Calculations on SrMgGaGe2 (space group I-4m2) with r2SCAN yield an elastic constant C33 of 75.70 GPa, an elastic constant C44 of 15.02 GPa, a Drude plasma energy (mean over directions) of 4.552 eV, a Drude plasma energy (in the basal plane) of 3.192 eV, a Drude plasma energy (along c) of 6.464 eV and a resistivity times mean free path, ρλ (mean over directions) of 19.00 10⁻¹⁶ Ω m².

Calculations on BaGe$_2$F$_6$ (space group Immm) with PBEsol yield a formation energy of -2.54 eV per atom.

Calculations on Sr3PdAs4 (space group Immm) (+2.4% biaxial strain in the (001) plane) with MACE-MPA-0 (machine-learned potential) (remark: without LO-TO splitting) yield a highest zone-center phonon frequency of 199 cm⁻¹.

Calculations on Ga$_2$TeS (space group P6$_3$mc) (under 1 GPa pressure) with DD-r2SCANH yield a calculated band gap of 1.70 eV.